YbSnWO<sub>6</sub> in P4mm was studied in LDA, where its calculated band-gap energy equals 0.00 eV.
Within revPBE, perovskite-type LaRh<sub>3</sub>B (+2.25% uniaxial strain along [001], other dimensions held) is found to have a mean density of states in a window of roughly ±0.2 eV centred on E<sub>F</sub> of 0.801 states/eV per atom, a strain energy per atom of 6.396 meV per atom and a stress along the uniaxial loading direction (positive for tension) of 5.481 GPa.
CaCdGeSe<sub>3</sub> in P-6 was studied in LDA (remark: doubtful: it includes the strain energy of another functional's geometry), where its formation enthalpy equals -0.61 eV/atom.
NbWMo<sub>2</sub>S<sub>8</sub> in Imm2 (+1.5% biaxial strain in the (010) plane) was studied in PBE+D3(BJ), where its lattice constant a equals 3.237 Å, its lattice parameter b equals 23.80 Å, its cell length c equals 5.614 Å, its theoretical density equals 5.569 g/cc, its mean nearest-neighbor separation equals 2.418 Å and its minimum first-shell distance around Nb equals 2.446 Å.